DFT results

Task: estimate the HSE06, on the structure from r2SCAN+rVV10, of the electrons alone, at long wavelengths result for Sb2TeS2 (space group R-3m).
Answer: Δn (HSE06) 1.569 and HSE06 refractive index 4.391

Task: estimate the r2SCAN+rVV10 result for CaAl2P2 (space group P63/mmc).
Answer: maximum directional lattice thermal conductivity at 300 K from the Boltzmann transport equation with r2SCAN 19.58 W m-1 K-1

Task: estimate the DFT (r2SCAN) result for Zr3GaC (space group Pm-3m).
Answer: shear modulus G 82 GPa and E 207 GPa

Q: What does isotropic Eliashberg theory in r2SCAN give for hafnium phosphide (space group Fm-3m)?
A: The T_c (isotropic Migdal–Eliashberg) is 5.0 K.

Task: estimate the r2SCAN+DMFT at 600 K with a fixed double counting, paramagnetic, with an assumed rate for phonons result for hexagonal MnNiGa (space group P63/mmc).
Answer: ρ(T = 600 K) calculated within DMFT 140 μΩ-cm and Seebeck coefficient S of the paramagnetic phase at T = 600 K from DMFT 22 μV K⁻¹

Task: estimate the hybrid DFT (HSE06) result for KLiTe (space group P4/nmm).
Answer: calculated smallest direct gap 3.28 eV

Q: What does DFT (r2SCAN) give for Sc5Ge4 (space group Cmce)?
A: The bulk modulus K is 88 GPa.

Q: What does the bands' velocities (r2SCAN, with PBEsol's spin-orbit correction) give for Hf3Te2 (space group I4/mmm)?
A: The ω_p (r2SCAN + SOC correction, if any) is 2.94 eV.

Task: estimate the r2SCAN with the coupling to phonons result for KPd2In3 (space group Cmcm).
Answer: r2SCAN electronic specific heat coefficient γ, including any spin-orbit correction 8.03 mJ/(mol K²)

Task: estimate the hybrid DFT (HSE06) result for ZnAlON (space group Pca21).
Answer: ΔH_f -1.57 eV atom⁻¹

Task: estimate the r2SCAN+rVV10 result for TiW2O8 (space group C2/c).
Answer: net magnetic moment μ 0.00 μ_B/atom

Q: What does AMSET without the carriers' screening of phonons (r2SCAN's bands fitted to HSE06's, with spin-orbit coupling) give for ScGaO3 (space group P63cm)?
A: The polar optical phonon (POP) fraction of intrinsic electron scattering at 900 K is 99 %, the n-type power factor anisotropy at 900 K (AMSET, best-axis peak over worst-axis value at the same doping) is 1.2, the AMSET power factor at 900 K and optimal electron doping along the most favourable axis is 2.6 μW/(cm K²), the electrical conductivity σ calculated with AMSET for 10¹⁹ cm⁻³ electron doping at 900 K is 15 S/cm and the μ_n from AMSET at 900 K and 10¹⁹ electrons/cm³ is 9 cm²/(V s).

Q: What does DFT (r2SCAN) give for samarium metaborate (space group C2/c) (remark: 4f moments left out)?
A: The net magnetic moment μ is 0.00 μ_B/atom.

Q: What does hybrid DFT (HSE06) give for CaZnO2 (space group Pmc21)?
A: The high-frequency dielectric constant is 3.30, the lowest optical phonon frequency at Γ is 90 1/cm and the highest phonon frequency at Γ with the non-analytical term correction is 605 1/cm.

Task: estimate the AMSET without the carriers' screening of phonons (r2SCAN's bands fitted to HSE06's, with spin-orbit coupling) result for AgInTeSe (space group I212121).
Answer: POP share of the total hole scattering rate at 600 K (pure crystal) 91 %, p-type power factor anisotropy at 600 K (AMSET, best-axis peak over worst-axis value at the same doping) 1.1, AMSET best-axis power factor S²σ at optimal hole doping at 600 K 14.0 μW/(cm K²), p-type conductivity at p = 10¹⁹ cm⁻³ and 600 K (AMSET) 35 S/cm and hole mobility at p = 10¹⁹ cm⁻³ and 600 K (AMSET) 22 cm²/(V s)

Q: What does hybrid DFT (HSE06) give for Sr6CaSn(BO3)6 (space group R-3)?
A: The volume is 12.7 Å^3/atom.

Task: estimate the r2SCAN, for the best-conducting or the mean polarisation result for Ni4Ge3Si (space group P21/m) (remark: above a zero of ε1 at 1.18 eV that is too damped to count).
Answer: lowest plasmon energy ħω_p (highest-conductivity or averaged polarization) 19.40 eV

Q: What does DFT (r2SCAN) give for the (001) surface plane of Cd2Sn2Sb3P (space group C2)?
A: The E_surf is 0.51 J m-2.

Task: estimate the DFT (r2SCAN) result for strontium lutetium oxide (space group Pnma).
Answer: high-frequency dielectric constant 3.93, lowest optical phonon frequency at Γ 58 1/cm, highest phonon frequency at Γ with the non-analytical term correction 624 1/cm, lowest polar phonon frequency 69 1/cm and static birefringence Δn(0) 0.209

Task: estimate the DD-RSH-CAM with spin-orbit coupling result for columbite calcium metaniobate.
Answer: calculated band-gap energy 6.58 eV

Q: What does DFT (r2SCAN) give for SmPdGa3 (space group I-4m2)?
A: The ratio of the two largest principal plasma energies (smaller/larger) is 0.87, the integrated solar absorptance A_sol of an optically flat surface is 43 %, the T_vis (daylight, 10 nm thick film) is 29 %, the plasmonic FOM (−Re ε/Im ε) at 300 nm is 0.13, the R at 300 nm is 47 % and the polarization-dependent reflectance difference (300 nm) is 1 points.

Task: estimate the Boltzmann equation in r2SCAN+rVV10, with Hg's mass set to 65.4 result for stannite Cu2HgGeTe4 (space group I-42m) (temperature: 300, mass of: Hg, mass: 65.4) (remark: without scattering by electrons).
Answer: r2SCAN Boltzmann-transport lattice thermal conductivity κ_lat at 300 K, averaged over x, y and z, with the mass of one element artificially changed 4.40 W m-1 K-1, phonon thermal conductivity κ_ph in the highest-κ direction at 300 K, from the Boltzmann equation with r2SCAN and a modified mass for one element 4.79 W m-1 K-1, smallest principal component of the lattice thermal conductivity tensor at 300 K from the Boltzmann transport equation with r²SCAN and a modified mass for one element 3.64 W m-1 K-1, lattice thermal conductivity anisotropy κ_max/κ_min at 300 K with one element's mass changed (BTE, r2SCAN) 1.32, mean phonon thermal conductivity of the isotopically pure crystal at 300 K from the Boltzmann transport equation in r2SCAN, with the mass of one element altered 4.45 W m-1 K-1 and BTE-calculated LTC along the a axis at 300 K using r2SCAN with one element assigned a different mass 4.79 W m-1 K-1

Task: estimate the r2SCAN+rVV10 result for germanium diselenide (space group Fdd2).
Answer: ΔH_f -0.29 eV atom⁻¹
Experiment gives GeSe2 (phase not stated) a formation enthalpy of -90 kJ/mol (298 K).

Task: estimate the hybrid DFT (HSE06) result for NaAlP2S6 (space group P-31c).
Answer: calculated smallest direct gap 3.94 eV

Task: estimate the DFT (r2SCAN) result for MnFeSi2 (space group Fm-3m).
Answer: net magnetic moment μ 0.12 μ_B/atom

Q: What does PBEsol, with the gap widened to HSE06's give for platinum(IV) sulfide (space group R-3m)?
A: The ion-clamped dielectric constant (E_g increased to the HSE06 value) is 10.2 and the static dielectric constant with the band gap corrected to the HSE06 value is 10.9.

Task: estimate the a photodiode's simulation (drift-diffusion, with HSE06's gap and AMSET on r2SCAN's bands) result for Pb2Ga2S5 (space group Pbca).
Answer: bandwidth (BW) as a photodiode 1.42 GHz, product of 3 dB bandwidth and QE 1.42 GHz, saturation photocurrent density 255.1 A/cm² and photodiode quantum efficiency (QE) at 355 nm 100 %

Task: estimate the r2SCAN+U result for CaFe3O5 (space group Cmcm).
Answer: calculated band-gap energy 1.51 eV

Q: What does DFT (r2SCAN) give for TlMn2S4 (space group P2/m)?
A: The volume is 22.7 Å^3/atom.

Q: What does DFT (r2SCAN) give for Tb2Mg3Co2 (space group Cmmm)?
A: The ΔH_f is -0.10 eV atom⁻¹.

Task: estimate the anisotropic Eliashberg theory in r2SCAN result for Sc4ZrN5 (space group Immm).
Answer: superconducting transition temperature from anisotropic Eliashberg theory in r2SCAN, including any correction for spin-orbit coupling 0.4 K

Q: What does G0W0 from r2SCAN give for Co2NiGe2 (space group Pmma)?
A: The G0W0 quasiparticle lifetime of electrons 2 eV above the Fermi level is 5.7 fs, the G0W0 electron inelastic scattering length at 2 eV is 3.5 nm, the G0W0 electron inelastic scattering length at 5 eV is 1.4 nm, the inelastic lifetime τ of 2 eV holes in the G0W0 approximation is 2.5 fs and the inelastic mean free path (IMFP) of 2 eV holes from G₀W₀ is 0.3 nm.